## 4H-SiC, Mo_Si, 4H, Si(k) site, q = +2, free-carrier scattering neglected, directionally averaged
r²SCAN + T-matrix and Boltzmann transport results
remark: this method missed its lab check on dopants that give free carriers; the defect's scattering is probably a little low
lattice thermal conductivity at room temperature for a defect concentration of 1 × 10¹⁷ cm⁻³: 426 W/(m K)
k_L (300 K, defect conc. 1e18 cm⁻³): 406 W/(m K)
lattice thermal conductivity at room temperature for a defect concentration of 1 × 10¹⁹ cm⁻³: 317 W/(m K)
lattice thermal conductivity (LTC) with 1 × 10^20 defects/cm^3 at room temperature: 167 W/(m K)